{"formula": "orthorhombic PbZrO3", "case": "fluorine replacing oxygen, Wyckoff site 4g with 2 Zr and 1 Pb neighbors at an average distance of 2.21 Å", "xc": "r²SCAN", "remark": "this charge state isn't settled", "distance from the F atom to its nearest neighbour, Zr (charge -3) [Å]": 2.25, "displacement of the F atom from the lattice site (charge -3) [Å]": 1.08}